1. C7H16B9N (space group Cc): r2SCAN+rVV10 average net Bader charge per C atom -0.18 e, average net Bader charge per H atom -0.32 e, average net Bader charge per B atom 0.86 e, average net Bader charge per N atom -1.34 e
2. CaBi2Se4 (space group R-3m, no. 166): r2SCAN+rVV10 shear modulus G 22.3 GPa, E-modulus 55.6 GPa, Poisson ratio (ν) 0.25, density 6.49 g/cm³, K 34.2 GPa, universal elastic anisotropy index 1.2
3. Sr4Tc3O10 (space group I4/mmm, no. 139): DFT (r2SCAN) ΔE_hull 2 meV per atom, cohesive energy E_c 5.70 eV/atom, density 6.01 g/cm³
4. RbYMnSe3 (space group Cmcm): hybrid DFT (HSE06) calculated VBM–CBM gap 2.95 eV
5. Tl2CoBr4 (space group P21/m, no. 11): r2SCAN+U+rVV10 m_e* (DOS) 5.4 m_0, 300 K effective density of conduction-band states N_C 3.1e+20 cm⁻³, spacing of the two lowest conduction bands in the spin channel of the CBM 0.01 eV, hole effective mass 2.6 m_0, hole DOS mass m_dh 3.6 m_0, effective density of states in the valence band at 300 K 1.7e+20 cm⁻³
6. Ti2AgN (space group Pmmn, no. 59): DFT (r2SCAN) imaginary part of the interband dielectric function at 3 eV 13, imaginary part of the interband dielectric function at 5 eV 7.9
7. Sc5InSi2 (space group I4/mcm): DFT (r2SCAN) volume per atom 21.1 Å3/atom
8. RbGdSe2 (space group R-3m): r2SCAN+rVV10 C11 77.6 GPa, C12 21.3 GPa, C13 24.4 GPa, C33 68.7 GPa, C44 26.6 GPa, C14 10.6 GPa
9. RbTlGeI4 (space group I4mm): r2SCAN+rVV10 ΔE_hull 62 meV per atom, cohesive energy E_c 2.65 eV/atom, density 4.90 g/cm³, ΔH_f (incl. SOC) -0.746 eV/atom
10. ordered Ba0.25Ca0.75S (space group P4/mmm, no. 123): r2SCAN+rVV10 average Bader volume of Ba 24.3 Å³, average Bader volume of Ca 14.2 Å³, average Bader volume of S 34.7 Å³
11. NiIn2SnO6 (space group R3, no. 146): r2SCAN+U ab-plane hole mass 6.8 m_0, m_h* (∥ c) 21 m_0
12. CaCu3Ir4O12 (space group Im-3, no. 204): DFT (r2SCAN) abs(m_spin) on Cu (SOC) 0.49 μ_B, net μ_spin (SOC) 0.57 μB per formula unit
13. Ti2CoB2 (space group P4/mbm, no. 127): DFT (r2SCAN) N(E_F) 0.39 per eV per atom
14. C12H14O10 (space group P-1): r2SCAN+rVV10 average Bader volume of C 7.9 Å³, average Bader volume of H 4.3 Å³, average Bader volume of O 16.1 Å³
15. Ti6ZnAl2 (space group C2/m, no. 12): DFT (r2SCAN) volume per atom 16.5 Å3/atom
16. Fr3P2Cl9 (space group P-3m1, no. 164): r2SCAN+SOC electronic band gap at the r2SCAN+SOC level 2.29 eV